* SrCaMn₄P₄ (space group Cmmm, #65): MACE-MPA-0 (machine-learned potential) (remark: doubtful: it relaxed to a cell whose proportions differ from the given one's by over 8%) isotropic aggregate VS 2.964 km/s, elastic Debye temperature θD 386.1 K